- SnSe (dopant: Ag, doping density: 10^19.3/cm³, growth: 300 °C at anion share 1): VASP (PBEsol with hybrid band edges) log₁₀ of the valence-band hole concentration in cm⁻³ 19.21, log10 of the compensating charge density in cm⁻³ 17.39, solute supersaturation Δμ 0.225 eV